With DFT (r2SCAN), we obtain for K2Pb2Si2O9 (space group No. 63) a net magnetic moment μ of 0.00 μB per atom.
With hybrid DFT (HSE06), we obtain for SrCaCu4S4 (space group P21/m) a computed energy gap of 2.01 eV.
Calculations on kesterite Cu2ZnSiS4 (space group I-4) with DFT (r2SCAN) yield an E_form of -0.68 eV/atom.
Calculations on IF7 (space group Aea2) with r2SCAN+rVV10 yield a cell volume per atom of 13.8 Å3/atom.
With DFT (r2SCAN), we obtain for intermetallic ThNiPt2 (space group No. 62) an E_form of -0.95 eV/atom.
Calculations on intermetallic Mg2Zr7Pt (space group No. 99) with DFT (r2SCAN) yield an E_form of -0.19 eV/atom.
With r2SCAN+rVV10, we obtain for BaSbO2(OH)3 (space group No. 1) an E_form of -1.75 eV/atom.
With DFT-PBE, we obtain for AlCr(BO3)2 (space group No. 148) an E_form of -2.42 eV/atom.
With a search for the first decomposition (r2SCAN), in part estimated by learned potentials, we obtain for lithium thallium calcium oxide (LiTlCaO3) (space group No. 44) a first-step weight loss due to O2 release of 1.6 %.
Calculations on Ba2Ag9Al8 (space group R-3m) with DFT (r2SCAN) yield a net magnetic moment μ of 0.00 μB per atom.
With r2SCAN+rVV10, we obtain for Zr2I3Cl (space group No. 11) a net magnetic moment μ of 0.00 μB per atom.
With DFT (r2SCAN), we obtain for intermetallic TiAu4ZnGa2 (space group No. 123) a B_0 of 134 GPa.
With DFT (r2SCAN), we obtain for Lu4O5I2 (space group No. 115) a mass density of 8.07 g/cc, an E_compound − E_competing phases of 131 meV/atom and an atomisation energy per atom of 6.31 eV/atom.
Calculations on intermetallic NiCu2 (space group No. 139) with DFT (r2SCAN) yield a shear modulus of 66 GPa and a Young modulus of 177 GPa.
With DFT-PBEsol, we obtain for EuClF (space group No. 129) a Hubbard-I f-to-conduction-band excitation energy of 3.5 eV.
Calculations on BaCdO2 (space group Pnma) with hybrid DFT (HSE06) yield a computed direct band gap of 2.37 eV.